Compound  Space group  System  Functional  Remark  Result
Ga3AlP4  P-43m  In on Al's site, an ordered alloy, with the pure elements as reservoirs  HSE06  not checked against measurements  formation energy with the Fermi level at midgap 1.01 eV; q minimizing the formation energy E_f(q) at EF = Eg/2 above the VBM 0.00 e; E_f(q = 0, EF = E_VBM) 1.01 eV
rhombohedral bismuth(III) telluride  R-3m, No. 166  N in an interstitial position, Δμi = 0 for all elements, relative to the elemental phases  rev-vdW-DF2 with HSE06 band edges  a lower state may be missing; not checked against measurements  formation energy with the Fermi level at midgap 2.46 eV; q minimizing the formation energy E_f(q) at EF = Eg/2 above the VBM -1 e
2H-MoTe2  P63/mmc  interstitial Pd, with the pure elements as reservoirs  HSE06  a lower state may be missing; a hybrid suits this metal reservoir poorly; not checked against measurements  formation energy with the Fermi level at midgap 0.37 eV; q minimizing the formation energy E_f(q) at EF = Eg/2 above the VBM 0.00 e; E_f(q = 0, EF = E_VBM) 0.37 eV
Mg3CdTe4  P-43m, No. 215  Si replacing Te, atomically ordered alloy, growth limit most favourable to defect formation, silicon and tellurium chemical potentials of 0 and -1.03 eV, respectively, measured from the elements  r2SCAN+rVV10 with HSE06 band edges  not checked against measurements  formation energy with the Fermi level at midgap 3.27 eV
cubic strontium titanium oxide  Pm-3m, No. 221  Rh replacing Ti, Δμi = 0 for all elements, relative to the elemental phases  rev-vdW-DF2 with HSE06 band edges  not checked against measurements  formation energy with the Fermi level at midgap 7.48 eV; q minimizing the formation energy E_f(q) at EF = Eg/2 above the VBM -1 e
Ga7AlAs8  F-43m, No. 216  Na in an interstitial position, ordered compound, μi set to the pure elements  rev-vdW-DF2 with HSE06 band edges  a lower state may be missing; not checked against measurements  formation energy with the Fermi level at midgap 0.74 eV; q minimizing the formation energy E_f(q) at EF = Eg/2 above the VBM 1 e
normal spinel magnesium aluminum oxide  -  Sn replacing Al, Δμi = 0 for all elements, relative to the elemental phases  HSE06  not checked against measurements  formation energy with the Fermi level at midgap 5.06 eV; q minimizing the formation energy E_f(q) at EF = Eg/2 above the VBM 1 e; E_f(q = +1, EF = E_VBM) 1.47 eV; E_f(q = -1, EF = E_VBM) 12.57 eV; E_f(q = -3, EF = E_VBM) 26.86 eV
MgZn3Se4  P-43m, No. 215  La replacing Zn, ordered compound, μi set to the pure elements  HSE06  a hybrid suits this metal reservoir poorly; not checked against measurements  formation energy with the Fermi level at midgap -1.79 eV; q minimizing the formation energy E_f(q) at EF = Eg/2 above the VBM 1 e; E_f(q = +1, EF = E_VBM) -3.11 eV
ceria (cerium(IV) oxide)  -  Fe in an interstitial position, Δμi = 0 for all elements, relative to the elemental phases  rev-vdW-DF2 with HSE06 band edges  a lower state may be missing; not checked against measurements  formation energy with the Fermi level at midgap 1.18 eV; q minimizing the formation energy E_f(q) at EF = Eg/2 above the VBM 1 e
GaAl3P4  P-43m, No. 215  K in an interstitial position, ordered compound, μi set to the pure elements  r2SCAN with HSE06 band edges  a lower state may be missing; not checked against measurements  formation energy with the Fermi level at midgap 3.42 eV; q minimizing the formation energy E_f(q) at EF = Eg/2 above the VBM 1 e
monoclinic As2Se3  P21/c  interstitial Al, with the pure elements as reservoirs  HSE06  a lower state may be missing; not checked against measurements  formation energy with the Fermi level at midgap 0.15 eV; q minimizing the formation energy E_f(q) at EF = Eg/2 above the VBM 1 e; E_f(q = +3, EF = E_VBM) -2.28 eV; E_f(q = +1, EF = E_VBM) -0.86 eV; E_f(q = -1, EF = E_VBM) 1.67 eV
Al2SbAs  P-4m2, No. 115  Ga replacing Al, ordered compound, μi set to the pure elements  HSE06  not checked against measurements  formation energy with the Fermi level at midgap 0.21 eV; q minimizing the formation energy E_f(q) at EF = Eg/2 above the VBM 0.00 e; E_f(q = 0, EF = E_VBM) 0.21 eV
Al8SbAs7  F-43m  interstitial Cl, an ordered alloy, with the pure elements as reservoirs  rev-vdW-DF2 with HSE06 band edges  a lower state may be missing; not checked against measurements  formation energy with the Fermi level at midgap 0.74 eV; q minimizing the formation energy E_f(q) at EF = Eg/2 above the VBM -1 e
galena (PbS)  Fm-3m  Be on Pb's site, with the pure elements as reservoirs  HSE06  not checked against measurements  formation energy with the Fermi level at midgap -0.18 eV; q minimizing the formation energy E_f(q) at EF = Eg/2 above the VBM 0.00 e; E_f(q = 0, EF = E_VBM) -0.18 eV
2H-MoSe2  P63/mmc  Cu on Mo's site, with the pure elements as reservoirs  HSE06  a hybrid suits this metal reservoir poorly; not checked against measurements  formation energy with the Fermi level at midgap 5.02 eV; q minimizing the formation energy E_f(q) at EF = Eg/2 above the VBM -1 e; E_f(q = 0, EF = E_VBM) 5.25 eV; E_f(q = -1, EF = E_VBM) 5.73 eV; E_f(q = -2, EF = E_VBM) 6.78 eV
InAl3P4  P-43m  interstitial Ni, an ordered alloy, with the pure elements as reservoirs  HSE06  a lower state may be missing; a hybrid suits this metal reservoir poorly; not checked against measurements  formation energy with the Fermi level at midgap 0.82 eV; q minimizing the formation energy E_f(q) at EF = Eg/2 above the VBM 0.00 e; E_f(q = +2, EF = E_VBM) -0.38 eV; E_f(q = +1, EF = E_VBM) -0.36 eV; E_f(q = 0, EF = E_VBM) 0.82 eV
Zn2SnO4  P4122  Na on Zn's site, on the 4a site with 6 O neighbours at a mean 2.12 Å, with the pure elements as reservoirs  r2SCAN with HSE06 band edges  not checked against measurements  formation energy with the Fermi level at midgap 1.14 eV; q minimizing the formation energy E_f(q) at EF = Eg/2 above the VBM -1 e
MgZn7Se8  F-43m, No. 216  Sn replacing Mg, ordered compound, μi set to the pure elements  r2SCAN with HSE06 band edges  not checked against measurements  formation energy with the Fermi level at midgap 3.12 eV; q minimizing the formation energy E_f(q) at EF = Eg/2 above the VBM 2 e
GaAlSb2  P-4m2, No. 115  Mg replacing Ga, ordered compound, μi set to the pure elements  rev-vdW-DF2 with HSE06 band edges  not checked against measurements  formation energy with the Fermi level at midgap 0.02 eV; q minimizing the formation energy E_f(q) at EF = Eg/2 above the VBM -1 e
ferroelectric LN  -  Pd replacing Nb, Δμi = 0 for all elements, relative to the elemental phases  HSE06  a hybrid suits this metal reservoir poorly; not checked against measurements  formation energy with the Fermi level at midgap 9.81 eV; q minimizing the formation energy E_f(q) at EF = Eg/2 above the VBM -1 e; E_f(q = +4, EF = E_VBM) 5.48 eV; E_f(q = 0, EF = E_VBM) 10.96 eV; E_f(q = -1, EF = E_VBM) 12.37 eV; E_f(q = -2, EF = E_VBM) 15.32 eV
gallium(III) phosphide  -  Bi replacing P, Δμi = 0 for all elements, relative to the elemental phases  r2SCAN with HSE06 band edges  not checked against measurements  formation energy with the Fermi level at midgap 1.95 eV; q minimizing the formation energy E_f(q) at EF = Eg/2 above the VBM 0.00 e
zinc telluride  -  Se replacing Te, Δμi = 0 for all elements, relative to the elemental phases  r2SCAN+rVV10 with HSE06 band edges  not checked against measurements  formation energy with the Fermi level at midgap -0.44 eV; q minimizing the formation energy E_f(q) at EF = Eg/2 above the VBM 0.00 e
InAlP2  P-4m2, No. 115  Ca replacing Al, Δμi = 0 for all elements, relative to the elemental phases  rev-vdW-DF2 with HSE06 band edges  not converged with the cell's size; not checked against measurements  formation energy with the Fermi level at midgap 0.37 eV; q minimizing the formation energy E_f(q) at EF = Eg/2 above the VBM -1 e
HZO  P21, No. 4  Li replacing Hf, ordered compound, μi set to the pure elements  rev-vdW-DF2 with HSE06 band edges  not checked against measurements  formation energy with the Fermi level at midgap 6.09 eV; q minimizing the formation energy E_f(q) at EF = Eg/2 above the VBM -3 e
HfSiO4  I41/amd  Ce on Hf's site, with the pure elements as reservoirs  r2SCAN with HSE06 band edges  not checked against measurements  formation energy with the Fermi level at midgap 1.18 eV; q minimizing the formation energy E_f(q) at EF = Eg/2 above the VBM 0.00 e
cubic lanthanum(III) oxide  -  Ca replacing La, substitutional on Wyckoff site 24d with 6 oxygen atoms around it at a mean 2.45 Å, each species in equilibrium with its pure element  HSE06  a hybrid suits this metal reservoir poorly; not checked against measurements  formation energy with the Fermi level at midgap 2.50 eV; q minimizing the formation energy E_f(q) at EF = Eg/2 above the VBM -1 e; E_f(q = +2, EF = E_VBM) 2.66 eV; E_f(q = +1, EF = E_VBM) 2.92 eV; E_f(q = -1, EF = E_VBM) 4.97 eV
InAl3As4  P-43m, No. 215  W replacing In, ordered compound, μi set to the pure elements  HSE06  a hybrid suits this metal reservoir poorly; not checked against measurements  formation energy with the Fermi level at midgap 3.53 eV; q minimizing the formation energy E_f(q) at EF = Eg/2 above the VBM 1 e; E_f(q = +1, EF = E_VBM) 2.46 eV; E_f(q = 0, EF = E_VBM) 3.70 eV; E_f(q = -1, EF = E_VBM) 5.44 eV
In4AsP3  P-43m  interstitial Mn, an ordered alloy, with the pure elements as reservoirs  rev-vdW-DF2 with HSE06 band edges  a lower state may be missing; not checked against measurements  formation energy with the Fermi level at midgap 1.09 eV; q minimizing the formation energy E_f(q) at EF = Eg/2 above the VBM 2 e
tetragonal lead titanium oxide  -  Li in an interstitial position, Δμi = 0 for all elements, relative to the elemental phases  HSE06  a lower state may be missing; not checked against measurements  formation energy with the Fermi level at midgap -1.18 eV; q minimizing the formation energy E_f(q) at EF = Eg/2 above the VBM 1 e; E_f(q = +1, EF = E_VBM) -2.73 eV
CuAu-ordered GaAlAs2  -  Mn in an interstitial position, ordered compound, μi set to the pure elements  HSE06  a lower state may be missing; a hybrid suits this metal reservoir poorly; not checked against measurements  formation energy with the Fermi level at midgap 1.11 eV; q minimizing the formation energy E_f(q) at EF = Eg/2 above the VBM 2 e; E_f(q = +2, EF = E_VBM) -0.73 eV; E_f(q = +1, EF = E_VBM) 0.51 eV
α-germanium monoselenide  -  Pd replacing Ge, Δμi = 0 for all elements, relative to the elemental phases  rev-vdW-DF2 with HSE06 band edges  not checked against measurements  formation energy with the Fermi level at midgap 0.78 eV; q minimizing the formation energy E_f(q) at EF = Eg/2 above the VBM -2 e
wurtzite InN  P63mc  Br on N's site, with the pure elements as reservoirs  rev-vdW-DF2 with HSE06 band edges  an unsure finite-size correction; not converged with the cell's size; not checked against measurements  formation energy with the Fermi level at midgap -1.13 eV; q minimizing the formation energy E_f(q) at EF = Eg/2 above the VBM 2 e